DFT results

Calculations on SnGeSi2N4 in I-4 with MACE-MPA-0 (machine-learned potential) (remark: doubtful: it relaxed to a cell whose proportions differ from the given one's by over 8%) yield a volume of 12.9 Å³ per atom.